{"formula": "rhombohedral perovskite AlLaO3", "case": "Ca incorporated on the La sublattice next to Ca incorporated on the La sublattice", "xc": "r²SCAN", "E_rel (lowest found at r = 5.36 Å, q = -2, zero at the nearest pair) [eV]": -0.05, "E_rel (lowest found at r = 5.37 Å, q = -2, zero at the nearest pair) [eV]": -0.05}
{"formula": "GaNb2C MAX phase(10-11)", "case": "outermost layer Ga, subsurface Nb", "xc": "r²SCAN", "work function [eV]": 4.1}
{"formula": "calcium scandium oxide CaSc2O4", "sg": "Pnma", "case": "neutral O-site vacancy, O-rich growth conditions, 4c site at fractional coordinates (0.08, 0.25, 0.58)", "xc": "r²SCAN", "formation energy of the unrelaxed defect [eV]": 7.15, "change in net magnetic moment [μB]": 0.0}
{"formula": "lanthanum bismuth oxide La2BiO2", "sg": "I4/mmm", "case": "neutral O-site vacancy, O-rich", "xc": "r²SCAN", "formation energy of the unrelaxed defect [eV]": 6.52}